Calculated properties

Compound  Space group  Case  Theory  Remark  Result
hydrogenated amorphous silicon carbonitride (a-SiCN:H, 39 at.% H, Si36N22C28H54 cell)  -  reaction Si-C + CH3OH → Si-OCH3 + H-C of one molecule with one Si-C bond, one bond of length 1.89 Å, chosen for low product energy, between the attacked Si (bound to 1 H, 1 N and 2 C) and the departing C (bound to 1 H and 3 Si, at 90°, 110° and 146° to the bond)  r2SCAN on r2SCAN+rVV10 geometries  the same calculation in r2SCAN+rVV10 missed its lab check on reaction energies; the glass is a bond-switching model  energy of the product minus that of the free molecule plus the empty glass -1.93 eV
zinc(II) sulfide (ZnS)  No. 216  intrinsic-type stacking fault on the (111) plane, biaxially stretched by 2% in the plane, recurring with a period of 52 Å  HSE06 on r2SCAN geometries  not checked against measurements; a shift away from the gap comes only from the repetition  calculated bandgap narrowing -0.016 eV; valence band edge shift with respect to the perfect crystal -0.006 eV; E_CBM − E_CBM(perfect crystal) 0.010 eV
Al/Ta-substituted BaTiO3 in the perovskite structure (1 Ti-site Al and 1 Ti-site Ta per 8 f.u.)  -  lowest-energy configuration in the search, zero-stress geometry, symmetry Cm  r2SCAN+rVV10  not checked against measurements  average bond length at the Al sites 2.000 angstrom; minimum bond length around Al 1.987 angstrom; effective number of nearest neighbors around Al 6; largest Al displacement magnitude u_max from ideal positions 0.04 angstrom; largest O displacement magnitude u_max from ideal positions 0.05 angstrom
hydroxylated monoclinic ZrO2(-111) with 4.5 bridging OH nm⁻²  -  reaction O-H* + Ru(EtCp)2 → O-Ru(EtCp)* + EtCpH (Ru(EtCp)2 = bis(ethylcyclopentadienyl)ruthenium) at a full inhibitor layer of aniline (bound by aniline + OH* → C6H6N* + H2O; 2.3 per nm²), less one molecule per cell,, 1.33 nm² of surface per supercell  ωB97M-V//r2SCAN+rVV10  not checked against measurements  energy of the adsorbed products relative to the separated reactants 0.98 eV
H_i near the Si3N4/GaN interface, both polar faces of GaN  -  0.0 Å into the amorphous Si3N4 from interface 2, the N face, (000-1), of GaN against Si3N4, bonded to 1 N at charge +1, bonded to 1 N at charge -1  HSE06 hybrid DFT  one site in one model; shallow levels aren't counted; the defect moves or rebonds away from this site; the H stays a proton, with its electrons on the stack's own atoms  stable charge state q at EF = EV (GaN) 1 e; stable charge state at the CBM of GaN -1 e
fully strained (unrelaxed in-plane) epitaxial Mo layer on Au(110)  -  -  RPBE  the same calculation in r2SCAN+rVV10 missed its lab check on wetting  ΔE per atom for adding monolayer 3 from unstrained bulk metal -0.24 eV
beta-silicon nitride  No. 176  O at an interstitial site (O_i), in the q = -2 charge state  HSE06 hybrid DFT  -  O self-force constant along the softest principal axis 9.5 eV/Å²; on-site force constant of O along the intermediate principal axis 20.3 eV/Å²; on-site force constant of O along the stiffest direction 24.7 eV/Å²
amorphous In-Ga oxide (In:Ga = 1:5)  -  Ga atom (bonded to 6 O at 1.88 to 2.07 Å), defect-free, quenched sample 1  HSE06 on r2SCAN geometries  such values missed their lab check; a learned potential made the glass  gallium-71 quadrupolar coupling C_Q -10.0 MHz
gaseous In(OH)⁺  -  doublet, cation of: hydroxoindium  ωB97X-D3(BJ)  -  mode 1 harmonic frequency (3 modes sorted low to high) 455 cm-1; mode 2 harmonic frequency (3 modes sorted low to high) 829 cm-1; mode 3 harmonic frequency (3 modes sorted low to high) 3749 cm-1
MoI(a) → Mo(a) + I(a) step on a hexagonal MoSi2(10-11) slab terminated by Si  -  -  harmonic transition-state theory on RPBE//rev-vdW-DF2  the surface itself rearranges; the saddle is mainly another motion than the bond's breaking  log10 of the forward rate constant in s⁻¹ at 200 °C 0.1; log10 of the forward rate constant in s⁻¹ at 300 °C 2.3; log10 of the forward rate constant in s⁻¹ at 400 °C 3.8; 300 °C reverse rate constant per site at unit coverages, log10(k/s⁻¹) 10.1
amorphous SiO2 with 1.4 free OH per nm²  -  etch step (*O)3Si(OH) + HF(g) → (*O)2SiF(OH) + *OH (HF breaking the Si-O back bond, with a neighbouring group of the surface as the proton's relay), at the Si that starts bonded to O at 1.62, O at 1.63, O at 1.65 and O at 1.66 Å, whose 1.63 Å bond breaks, 1.45 nm² cell  HSE06-D3(BJ)//r2SCAN+rVV10  one patch of a glass that a learned potential made; one site of one small amorphous model; the surface is metastable, as it has a lower form  calculated band gap of the thin slab before the reaction step, including surface states 6.90 eV; HOMO level of the slab before the etch step (E_vac = 0) -8.95 eV; E_LUMO (slab, before reaction, vs. vacuum) -2.05 eV
isolated neutral V–Cr atom pair  -  lowest-energy spin-unrestricted solution found  scalar-relativistic r2SCAN  -  total spin squared ⟨S²⟩ at an interatomic distance of 0.2 Å 1.33; total spin squared ⟨S²⟩ at an interatomic distance of 0.25 Å 0.76; total spin squared ⟨S²⟩ at an interatomic distance of 0.3 Å 0.77; total spin squared ⟨S²⟩ at an interatomic distance of 0.35 Å 3.75; total spin squared ⟨S²⟩ at an interatomic distance of 0.4 Å 3.75; total spin squared ⟨S²⟩ at an interatomic distance of 0.45 Å 3.75